- cubic indium monophosphide in F-43m, #216, indium on the phosphorus site, charge -1, spin 1/2, about Cs symmetry, nucleus: In with 4 In at 2.63 to 2.79 Å, part of the defect and with the most spin: hybrid DFT (HSE06) (remark: the isotropic part lacks core polarization) smallest-magnitude principal value of the ¹¹⁵In hyperfine tensor 143 MHz, intermediate-magnitude principal value of the ¹¹⁵In hyperfine tensor -273 MHz, principal ¹¹⁵In hyperfine coupling constant of largest magnitude -275 MHz
- indium gallium zinc oxide in P2/m, #10, nitrogen replacing oxygen neighboring nitrogen replacing oxygen, Ga and Zn ordered in rows, charge +2, spin 1, on the O site with 2 Ga and 2 Zn at a mean 1.99 Å and the O site with 3 In and 1 Zn at a mean 2.12 Å, about C1 symmetry, nucleus: In with 5 O at 2.08 to 2.31 Å and 1 N at 2.22 Å, 2.22 Å from the atom with the most spin: hybrid DFT (HSE06) (remark: the ground state is unsure; the isotropic part lacks core polarization) smallest-magnitude principal value of the ¹¹⁵In hyperfine tensor 195 MHz, intermediate-magnitude principal value of the ¹¹⁵In hyperfine tensor 198 MHz, principal ¹¹⁵In hyperfine coupling constant of largest magnitude 238 MHz
- bixbyite diindium trioxide, hafnium replacing indium neighboring an indium-site vacancy, charge -1, spin 1/2, on the In site with 6 O at a mean 2.18 Å and the In site with 6 O at a mean 2.19 Å, about C1 symmetry, nucleus: In with 6 O at 2.06 to 2.30 Å, 2.3 Å from the atom with the most spin: hybrid DFT (HSE06) (remark: this charge is never the stable one; the isotropic part lacks core polarization) smallest-magnitude principal value of the ¹¹⁵In hyperfine tensor -138 MHz, intermediate-magnitude principal value of the ¹¹⁵In hyperfine tensor -140 MHz, principal ¹¹⁵In hyperfine coupling constant of largest magnitude -145 MHz